## oxidative addition reaction Ir(Me-amd)(CO)(g) + NH3(g) → IrH(Me-amd)(NH2)(CO)(g), Me-amd: N,N'-dimethylacetamidinate
PW6B95-D3(BJ)//ωB97X-D3(BJ) results
remark: the same calculation in ωB97M-V missed its lab check on transition metals' reaction enthalpies
ΔH of reaction at 298 K: -115.5 kJ/mol

## anatase-type TiO2 with Sn occupying 1 of the Ti sites in 8 formula units, (001) film coherently strained by 0% in plane, P-42m, crystal frame of undistorted anatase with a ≤ b
PBEsol on r2SCAN+rVV10 geometries results
remark: not checked against measurements
average Born effective charge of O along the a axis: -3.07 e
average Born dynamical charge of O along b: -3.07 e
mean Z*cc(O): -2.71 e

## beta-Ga2O3 [C2/m], vacancy of Ga, charge -2, spin 1/2, on the Ga site with 4 O at a mean 1.84 Å, about Cs symmetry
DD-PBE0 on HSE06 geometries results
remark: the state is in doubt
summed spin population Σρ(Ga): -0.02 electrons
summed spin population Σρ(O): 1.02 electrons

## low-cristobalite SiO2 (101) facet terminated by single silanols at 4.9/nm², Hf atom (in Cl3H2Hf2O3; bonded to 2 O and 3 Cl) of the adsorbed product of the step Hf-O-H* + HfCl4 → Hf-O-HfCl3* + HCl (earlier: HfCl4 binds at O-H and loses Cl as HCl, then H2O replaces the grafted group's Cl with OH, releasing HCl (three times)), adsorption density 0.61 nm⁻²
PBEsol ΔSCF on r2SCAN+rVV10 geometries results
remark: not checked against measurements; the product may have lower forms; less sure for a transition metal in a compound
Hf 4f7/2 CLS relative to Hf coordinated to 4 Cl in an isolated HfCl4 molecule: -1.29 eV

## amorphous In2O3, In atom (bonded to 7 O at 2.18 to 2.42 Å), defect-free, quenched sample 1
r2SCAN with semicore states results
remark: such values missed their lab check, which had only other elements; a learned potential made the glass
¹¹⁵In NMR quadrupolar coupling parameter C_Q: -147 MHz

## the aqueous conversion of [Fe(C6H4NO2)(H2O)4]²⁺ (octahedral, sextet, ligand bound by 1 carboxyl O and 1 ring N) to [Fe(C6H5NO2)(OH)(H2O)4]²⁺ (octahedral, sextet, ligand bound by 1 carboxyl O, protonated at ring N), balanced by liquid water; ligand, in any protonation state: picolinate
ωB97M-V/SMD//B3LYP-D4 with no outer waters results
remark: not checked against measurements
ΔG⦵ at 25 °C: 7.4 kJ/mol

## gas-phase dissociative ionization e⁻ + Si(NMe2)3(OH) → Si(NMe2)3 + OH⁺ + 2 e⁻
ωB97M-V//ωB97X-D3(BJ) results
remark: not checked against measurements
0 K thermochemical limit for the reaction: 18.77 eV

## splitting of a free CuFCl molecule into neutral CuF and Cl fragments
ωB97M-V//ωB97X-D3(BJ) results
remark: not checked against measurements
bond dissociation energy at 0 K: 2.89 eV

## otherwise H-covered Si(001)-(2×1) with SB steps (nonrebonded), reaction NH3(g) → NH2* + H* (dissociative adsorption) at two neighbouring atoms of a step's edge (bare Si and bare Si), in-plane supercell area 4.73 nm²
transition-state theory on rev-vdW-DF2//r2SCAN+rVV10 results
remark: r2SCAN+rVV10 missed its lab check on barriers; a spin crossing wasn't calculated
log₁₀ of the first-order rate constant for reaction from the adsorbed state, in s⁻¹, at 400 °C: 10.8
log₁₀ of the first-order rate constant for reaction from the adsorbed state, in s⁻¹, at 600 °C: 11.2
log₁₀ of the first-order rate constant for reaction from the adsorbed state, in s⁻¹, at 800 °C: 11.6
log₁₀ of the first-order rate constant for reaction from the adsorbed state, in s⁻¹, at 1000 °C: 11.8

## clean W(110), MoO2Cl2 adsorbed on a full inhibitor layer of 3-hexyne (bound by hexyne → C6H9* + ½ H2; 3.4 per nm²), less one molecule per cell,, in-plane cell area 1.48 nm²
rev-vdW-DF2//r2SCAN+rVV10 results
remark: not checked against measurements
ΔE_ads for the molecularly adsorbed state (negative = stable): -4.27 eV

## gas-phase reaction HMe-amd → CH3NC(CH3)NH + CH3, HMe-amd: N,N'-dimethylacetamidine
r2SCAN-D4//PBE0-D3(BJ) results
remark: not checked against measurements
molar reaction enthalpy at 298 K: 297.1 kJ/mol

## amorphous Al2O3 (7.2 OH per nm²) with Mo(NtBu)2(NMe2)2 chemisorbed at a surface O-H site as O-Mo(NtBu)2(NMe2)* after loss of one dimethylamine molecule, reaction Mo(NtBu)2(NMe2)* + H2 → MoH(NtBu)(NHtBu)(NMe2)*, in-plane cell area 2.22 nm²
r2SCAN+rVV10 results
remark: one patch of a glass that a learned potential made; the precursor's own reaction is doubtful; the slab has a lower form
dTS(H–N) of the bond formed in the reaction: 1.29 Å
dTS(Mo–H) of the bond formed in the reaction: 1.86 Å
H-H distance at the transition state, for a bond that the reaction breaks: 1.15 Å
lower limit of the transition-state imaginary frequency: 1313 cm⁻¹

## one Cr atom on free-standing monolayer 1H-MoSe2 with two neighbouring empty Se columns
r2SCAN+rVV10 results
remark: not checked against measurements; assumes that the spin changes freely; leaving the opening costs more
cross-layer diffusion barrier starting at the landing site: 0.32 eV
through-plane migration barrier across the sheet from the deepest site: 0.43 eV

## the gas-phase dissociative ionization e⁻ + SiMe2(OSiMe3) → SiMe(OSiMe3)⁺ + CH3 + 2 e⁻
r2SCAN-D4//ωB97X-D3(BJ) results
remark: not checked against measurements
0 K thermochemical limit for the reaction: 9.68 eV

## gaseous GeHBr, name: bromogermylene
ωB97M-V//ωB97X-D3(BJ) results
Ge 4p AO contribution to the excess-electron MO (optimized anion): 92 %
Br 4p AO contribution to the excess-electron MO (optimized anion): 7 %
RMS radius of the excess-electron orbital in the relaxed anion: 2.0 Å

## non-crystalline In-Zn oxide of metal composition In:Zn = 5:1, O atom (bonded to 3 In and 1 Zn; 3.85 Å from the defect) at interstitial H (charge +1; as a hydroxyl; nearest metals In at 2.4 Å, In at 2.5 Å, In at 2.6 Å, In at 2.8 Å and In at 3.3 Å)
HSE06 on r2SCAN geometries results
remark: such values missed their lab check; a learned potential made the glass
¹⁷O quadrupolar coupling constant C_Q: 2.47 MHz

## RhSi [P213], free-standing 0.75 nm diameter [111] nanowire, 28 atoms per repeat, as Rh14Si14
r2SCAN meta-GGA results
remark: partly reconstructed from the ideal cut
mean change in bond length after relaxation, relative to the as-cut structure: -2.2 %
largest center-to-center distance between atoms across the nanowire: 7.1 Å

## an extra Ba atom in amorphous Si3N4, charge +2, Fermi level at mid-gap, mean over cells' lowest sites
r2SCAN meta-GGA results
remark: not checked against measurements; a learned potential made the glass; the guest binds to a flaw of the glass in some cells
heat of solution relative to bulk Ba: -0.74 eV
solution energy relative to an isolated Ba atom: -2.75 eV

## gas-phase dissociative ionization e⁻ + Ru(allyl)Br(CO)3 → RuBr(CO)3⁺ + allyl + 2 e⁻
ωB97M-V//ωB97X-D3(BJ) results
remark: not checked against measurements
0 K thermochemical limit for the reaction: 10.56 eV

## L10 PtZn, monocrystalline with (101) top facet, current flow in the plane of that facet and normal to [010], zero surface specularity
r2SCAN + a Boltzmann size-effect model results
remark: not checked against measurements; its bulk resistivity comes from a calculation that missed its lab check
295 K resistivity of a 5 nm-thick film: 10.8 micro-ohm cm
295 K resistivity of a 10 nm-thick film: 7.05 micro-ohm cm
295 K resistivity of a 20 nm-thick film: 5.00 micro-ohm cm

## cubic Ge6 Lu4 Ru7 [#229], after r2SCAN structural relaxation
HSE06 hybrid DFT results
ρ₀ × λ, isotropic constant electron mean free path: 24.4 ×10⁻¹⁶ Ω m²

## amorphous Ga-Zn oxide (Ga:Zn = 1:5), Zn atom (neighbours O at 1.88, 1.91 and 1.96 Å; nearest metal Zn at 2.99 Å; 2.03 Å from the defect) at an O vacancy (charge +1; the missing O was bonded to 1 Ga and 2 Zn; nearest metals Ga at 1.7 Å, Zn at 1.9 Å, Zn at 2.0 Å, Ga at 3.1 Å and Zn at 3.2 Å)
HSE06 on r2SCAN geometries results
remark: a learned potential made the glass; this form is never the stable one in HSE06
s-orbital spin population in the atom's PAW sphere: 0.004 electrons
α minus β p-electron population in the atom's PAW sphere: 0.016 electrons
d-orbital spin population in the atom's PAW sphere: 0.012 electrons

## crystalline germanium (Fd-3m) with 3.4×10²⁰ cm⁻³ of indium impurities occupying 0.781% of the lattice sites, periodic dopants in the neutral charge state, undoped r2SCAN lattice vectors, spin-orbit effects omitted, bottom of the conduction band taken at L
r2SCAN meta-GGA results
remark: the same calculation in HSE06 missed its lab check
Moss–Burstein shift from rigid-band doping of the pure host to the same hole concentration: 0.421 eV
optical mass m_opt of the pristine host in the rigid-band approximation (RBA) at equivalent hole doping: 0.267 mₑ
unscreened plasmon energy of the undoped host at matched hole density in the rigid-band approximation (RBA): 1.33 eV

## the gas-phase dissociative electron attachment e⁻ + InHBr2 → InBr2 + H⁻
PBE0-D3(BJ)//ωB97X-D3(BJ) results
remark: not checked against measurements
0 K thermochemical limit for the reaction: 2.05 eV

## the aqueous cleavage of the Ga-As bond of Ga(OH)2(H2O)-AsH2 (a cluster model of GaAs) by acid hydrolysis with H3O⁺, no further explicit waters, etchant at 1 mol/L, hydrolysis
PBE0-D3(BJ)/SMD//B3LYP-D4 results
remark: this method missed its lab check; includes the metal's uptake of water; the metal may hold too few waters; with so few waters the separated reactants lie too high, so the etchant seems too reactive
G_rel of the reactant complex (RC) at 25 °C, with the infinitely separated reactants set to zero: -69.0 kJ/mol
relative Gibbs free energy of transition state 1 (H transfer, 25 °C, separated reactants = 0): 0.5 kJ/mol
Gibbs free energy of the intermediate (bond intact, no new ligand other than water on the metal) relative to the separated reactants at 25 °C: -43.7 kJ/mol
Gibbs free energy change ΔG on going from the separated reactants to the second TS (Ga–As scission) at 25 °C: -27.0 kJ/mol
Gibbs energy ΔG of the post-reactive complex relative to the reactants at infinite separation (25 °C): -32.1 kJ/mol

## gaseous COI2, name: diiodooxocarbon
binary-encounter-Bethe (BEB) theory on Hartree-Fock orbitals with an ωB97M-V threshold results
remark: not checked against measurements
total electron-impact ionization cross section at 70 eV: 12.3 Å²
total electron-impact ionization cross section at 100 eV: 11.6 Å²
total electron-impact ionization cross section at 200 eV: 8.78 Å²
total electron-impact ionization cross section at 500 eV: 5.00 Å²
total electron-impact ionization cross section at 1000 eV: 2.99 Å²

## cod adsorbed on Al/Ir-terminated IrAl(110), cod: 1,5-cyclooctadiene
detailed balance with unit sticking on optB88-vdW//rev-vdW-DF2 results
remark: the same calculation in rev-vdW-DF2 missed its lab check on binding energies
log10 of the rate constant for desorption in s⁻¹ at 200 °C: 1.8
log10 of the rate constant for desorption in s⁻¹ at 300 °C: 4.8
log10 of the rate constant for desorption in s⁻¹ at 400 °C: 6.9

## gaseous Ti(C5Me5)(OMe)2⁺, singlet, cation of: dimethoxo(pentamethylcyclopentadienyl)titanium
ωB97X-D3(BJ) results
min. Ti-C distance (centre to ligand): 2.274 Å
longest centre–ligand distance r_max(Ti–C): 2.312 Å
centre-to-ligand Ti–O distance: 1.755 Å
C5Me5-Ti-O angle: 123 degrees
O–Ti–O interatomic angle: 114 degrees

## NH2/NH-bearing a-Si3N4 in a rearranged geometry after 3.4 NH2 → Cl substitutions per nm², 1.16 nm² slab cell
r2SCAN+rVV10 results
remark: a rebuilt layer, which a real surface needn't reach; from a provisional projection; one patch of a glass that a learned potential made
mean ICOHP in the starting surface of the silicon–nitrogen back bonds that remain intact, surface Si subsequently bonded to 1 added Cl: -7.99 eV
mean ICOHP of the intact Si–N back bonds after modification, for surface Si bonded to 1 added Cl: -8.11 eV

## cubic Ir3 Ta1 [#221], slip by 1/2[1-10] on the (111) plane, glide plane in the 2.25 Å interlayer gap
PBEsol on r2SCAN geometries results
remark: not checked against measurements
γus (normal and lateral relaxation): 1450 mJ/m²

## gaseous Cu2(C10H19N2)2 in the saturated vapor over solid Cu2(C10H19N2)2 (C10H19N2 has SMILES CC(C)(C)N=C1CCC(C)(C)[N-]1), molecular crystal in the P21/c structure, primitive cell of 2 formula units
r2SCAN+rVV10//rev-vdW-DF2 results
remark: the same calculation in rev-vdW-DF2 missed its lab check on differences between like compounds; melting and decomposition are ignored; a very soft mode may overstate the entropy and pressure
equilibrium mole fraction at the temperature corresponding to a vapor pressure of 1 mmHg: 1

## baddeleyite (ZrO2), O vacancy (VO), charge -1, spin 1/2, on the O site with 4 Zr at a mean 2.21 Å, about C1 symmetry, nucleus: Zr with 6 O at 2.10 to 2.29 Å, with the most spin
r2SCAN on HSE06 geometries results
remark: not checked against measurements
⁹¹Zr nuclear quadrupole coupling constant (NQCC): -29.1 MHz